Simulation summary

Q: What does HSE06 on r2SCAN geometries give for a Zn atom (bonded to 4 O; 2.71 Å from the defect) at interstitial H (charge -1; as a hydroxyl; nearest metals Zn at 2.4 Å, Zn at 2.5 Å, Zn at 2.6 Å, Zn at 2.7 Å and In at 2.8 Å) in amorphous mixed oxide of indium, gallium and zinc in the atomic proportions 1:1:2 (remark: such values missed their lab check; a learned potential made the glass; it may ionize in a larger cell; metals trap two of the electrons, and in HSE06 such forms are almost never as stable as charge +1)?
A: The ⁶⁷Zn quadrupolar coupling constant C_Q is 6.7 MHz.